Calculated properties

LAK on r2SCAN geometries gives a Ga atom (bonded to 4 O at 1.86 to 1.97 Å) in amorphous InGaZnO4 generated with a cooling rate of 3 K/ps (melt-quench model no. 5, without defects) (remark: such values missed their lab check; a learned potential made the glass; the sign means little, as η is near 1) a quadrupole coupling C_Q of ⁷¹Ga of 27.5 MHz.
LAK on r2SCAN geometries gives a Ga atom (bonded to 4 O; 3.43 Å from the defect) at an O vacancy (charge 0; the missing O was bonded to 4 Ga; nearest metals Ga at 1.5 Å, Ga at 1.8 Å, Ga at 2.3 Å, Ga at 2.3 Å and Ga at 3.4 Å) in non-crystalline Ga2O3 (remark: such values missed their lab check; a learned potential made the glass) a quadrupole coupling C_Q of ⁷¹Ga of -22.6 MHz.
HSE06 on r2SCAN geometries gives a Ga atom (bonded to 4 O at 1.80 to 1.88 Å) (the higher in coupling of 2 such) in amorphous indium gallium zinc oxide with an atomic ratio of In:Ga:Zn = 1:3:2 (melt-quench model no. 5, without defects) (remark: such values missed their lab check; a learned potential made the glass) a quadrupole coupling C_Q of ⁷¹Ga of 17.8 MHz.